Calculated properties

According to PET-OMat-S (machine-learned potential), Ag on the Zn site (AgZn) (site 2 of 2) in beta-zinc diphosphide in P21/c (1 in 16) has a ΔE_sub of 0.9 eV.

At the mBEEF level, Br substituting for S (next to 2 Sn and 1 Ti) in ZrTiSn2S8 in P2/m (1 in 16) (remark: doubtful: it includes the strain energy of another functional's geometry) shows a ΔE_sub of -0.6 eV.

At the r²SCAN-L level, Hg substituting for Ga in SrPtGa in P63/mmc (1 in 8) (remark: doubtful: it includes the strain energy of another functional's geometry) shows a ΔE_sub of 0.6 eV.

According to DFT-PBEsol, N on the C site (NC) in CGe3Si4 in Pmm2 (1 in 4) has a ΔE_sub of -1.5 eV.

According to LAK, Na on the K site (NaK) in rock salt potassium bromide in Fm-3m (1 in 16) has a ΔE_sub of 0.5 eV.

At the DFT-HSE06 level, Li on the Zn site (Li_Zn) in Ga3VZn3 in R-3m (1 in 12) shows a ΔE_sub of -0.2 eV.

At the DFT-PBEsol level, Zr substituting for Sc (site 2 of 3) in Y2Sc3AlN6 in C2 (1 in 12) shows a ΔE_sub of -0.3 eV.

At the r²SCAN-L level, Pd on the Cu site (PdCu) in CuNi2Zn5 in I4/mmm (1 in 4) (remark: doubtful: it includes the strain energy of another functional's geometry) shows a ΔE_sub of -0.7 eV.

According to r²SCAN+SOC, As on the Sn site (AsSn) (site 4 of 6) in AuCuInSn3 in P3m1 (1 in 18) (remark: doubtful: it includes the strain energy of another functional's geometry) has a ΔE_sub of 0.1 eV.

At the DFT-PBEsol level, Sn on the In site (SnIn) in InMg3 in P63/mmc (1 in 12) (remark: doubtful) shows a ΔE_sub of -0.2 eV.

According to DFT-r2SCAN, Sn substituting for Ca in rock-salt CaO in Fm-3m (1 in 16) has a ΔE_sub of 5.0 eV.

According to r²SCAN+D3(BJ)-ATM, Ru on the Ag site (RuAg) in silver indium selenide in R-3m (1 in 13) has a ΔE_sub of 0.5 eV.

At the DFT-r2SCAN level, Mn substituting for Ru in RuRhPt2Al4 in P4mm (1 in 4) shows a ΔE_sub of 1.4 eV.

At the BLYP level, Hg on the Zn site (HgZn) in PtSr2Zn in Amm2 (1 in 6) (remark: doubtful: it includes the strain energy of another functional's geometry) shows a ΔE_sub of -0.3 eV.

According to MACE-MPA-0+D3(BJ) (machine-learned potential), V substituting for W (site 2 of 2) in WMoS3Se in P-6m2 (1 in 6) has a ΔE_sub of 0.0 eV.

According to DFT-PBEsol, Bi substituting for Sn in SnSi2As4 in P-42m (1 in 4) has a ΔE_sub of 0.8 eV.